Computed values

When orthorhombic Ba2In2O5 (-2.25% uniaxial strain along [100]) is calculated with DFT-PBEsol, the effective mass of electrons is 0.26 m_e.
We ran optB88-vdW on Hf3S5Se in P3m1 and found that its effective mass of electrons is 0.58 m_e.
We ran DFT-PBEsol on a 2D sheet of GeS2 and found that its effective mass of electrons is 0.29 m_e.
We ran DFT-PBEsol on calcium manganese sulfide (CaMnS2) in R3m (remark: not the ground state; doubtful) and found that its effective mass of electrons is 3.08 m_e.
We ran DFT (LDA) on CdMg2ZnS3Se in Cm (-2.4% biaxial strain in the (001) plane) and found that its effective mass of electrons is 0.17 m_e.
We ran rev-vdW-DF2 on famatinite-type Ga0.75Al0.25As (+3% uniaxial strain along [100], other dimensions held) and found that its effective mass of electrons is 0.03 m_e.
When La2Si2O7 in P21/m (+1.5% biaxial strain in the (001) plane) is calculated with DFT-PBEsol (remark: doubtful: two programs disagree under PBEsol), the effective mass of electrons is 0.72 m_e.
We ran DFT-PBEsol on Al2GaBAs4 in P-42m (+1.2% biaxial strain in the (001) plane) and found that its effective mass of electrons is 0.22 m_e.